Calculated properties

Crystal & Symmetry & Method & Bulk modulus B0 [GPa] \\
\hline
tetragonal CaSnS₂ & P4/mmm, tetragonal & vdW-DF3-opt2 & 60 \\
TlIn4Cl2Br3 & C2/m & PBEsol & 21 \\
cubic YScCu₂ & Fm-3m, cubic & PET-OMat-S (machine-learned potential) & 76 \\
SrMgPdSnGe & C2221 & PBEsol & 64 \\
hexagonal Zr₄ZnInN₂ & P-6m2, hexagonal & SevenNet-0 (machine-learned potential) & 129 \\
cubic TaZrMo₄ & F-43m, cubic & PBEsol & 227 \\
rhombohedral ZnIn₂SnO₆ & R3, rhombohedral & PBEsol+D3 & 161 \\
orthorhombic Ca₂Ru₄Ge₂AsP & Amm2, orthorhombic & HSE06 & 119 \\
tetragonal AgCd₂GaSe₄ & I-4, tetragonal & PET-OMat-S (machine-learned potential) & 47 \\
RbBeP & P-6m2 & PBEsol & 46 \\
trigonal BaSrAg₂As₂ & P-3m1, trigonal & PBEsol & 54 \\
tetragonal V₄CrFe & P4/mmm, tetragonal & HSEsol & 258 \\
tetragonal ordered Ca₀.₅Sr₁.₅Zn & P4mm, tetragonal & PBEsol & 22 \\
monoclinic Ga₂SSe₂ & Cm, monoclinic & PET-OMAD-S (machine-learned potential) & 31 \\
tetragonal Ti₂VPd & P4₂/mmc, tetragonal & PBEsol & 170 \\
orthorhombic AgAuSn₈ & C222, orthorhombic & SevenNet-0 (machine-learned potential) & 47 \\